First-principles data

We ran DFT-r2SCAN on a substitutional mercury impurity at the gallium site (Hg_Ga) (site 2 of 4) in ordered Ga₀.₈Al₀.₂As (Cm) (substituted fraction x = 1/12) and found that its calculated energy gap between occupied and unoccupied states is 0.000 eV. When a sheet of ZnWO4 (C2/c) (2 layers) is calculated with HSE06@PBE, the calculated E_g (direct) is 5.410 eV. When a neutral copper antisite on the nickel site (Cu_Ni) in NiCuAl₂ intermetallic (P4/mmm) (supercell size: 32 atoms, reference: pure elements) is calculated with AM05 (remark: doubtful: it includes the strain energy of another functional's geometry), the formation enthalpy is 1.03 eV. We ran DFT-PBE on the (110) surface of rock-salt KCl (Fm-3m) (11.3 Å film) and found that its average distance from each atom to its closest neighbor is 3.110 Å, its film thickness (nucleus to nucleus) is 8.937 Å and its smallest interatomic separation is 3.077 Å. We ran DFT-PBEsol on a substitutional fluorine impurity at the oxygen site (F_O) (site 4 of 4) in yttrium tantalum niobium oxide (Y₂TaNbO₈) (C2) (substituted fraction x = 1/16) and found that its unit-cell parameter a is 6.885 Å, its cell length b is 10.89 Å, its c is 5.062 Å, its d_avg (doped site to nearest atom) is 2.092 Å and its change in cell volume per atom is 0.513 %. We ran PBE+D3(BJ) on a neutral selenium vacancy defect (Vac_Se) (next to 3 Ti) in titanium platinum selenide (TiPtSe₄) (P3̄m1) (24-site supercell) and found that its mean outward displacement of first-shell atoms from the defect site is 0.268 Å and its largest atomic shift in the host crystal is 0.286 Å. We ran DFT-PBEsol on the (010) surface plane of ZrNb₃ intermetallic (Cmmm) (film 4.8 angstroms in thickness) and found that its average distance from each atom to its closest neighbor is 2.738 Å, its film thickness (nucleus to nucleus) is 2.414 Å and its smallest interatomic separation is 2.648 Å. We ran AM05 on the (112̄0) surface plane of CuPt-ordered In₀.₅Al₀.₅P (film 6.0 angstroms in thickness) and found that its electron affinity χ is 4.71 eV.